Calculated properties

When monoclinic ordered Ge0.25Si0.75O2 (space group P2/m, #10) is calculated with LDA, the hole effective mass m_h* harmonically averaged over directions is 1.264 m₀.
When cubic Mg4ZrN4 (space group P-43m, #215) is calculated with TPSS, the hole effective mass m_h* harmonically averaged over directions is 1.226 m₀.
When orthorhombic ordered Hf0.5Zr0.5O2 (space group Pmmn, #59) (+1% biaxial strain in the (001) plane) is calculated with PBEsol (remark: doubtful), the hole effective mass m_h* harmonically averaged over directions is 1.483 m₀.
We ran rev-vdW-DF2 on hexagonal ordered Mo0.5W0.5O2 (space group P-6m2, #187) and found that its hole effective mass m_h* harmonically averaged over directions is 0.500 m₀.